DFT results

When a surface Ir atom (bonded to O and 9 Ir, and to In of the adsorbate; 1.2 Å below the adsorbate-free surface's top heavy atom; one of 3 alike) beside intact adsorbed InCl3 on Ir(111)-(2×2) with 0.25 ML of O in fcc sites (coverage 0.98 per nm²) is calculated with PBEsol ΔSCF on r²SCAN+rVV10 geometries (remark: its lab check passed, but had no case like this; partly dissociated, with a bond stretched by over 18%), the Ir 4f7/2 binding energy (referenced to the Fermi level, calibrated to one measured line) is 60.65 eV and the Ir 4f7/2 relative binding energy (substrate line set to zero) is -0.16 eV.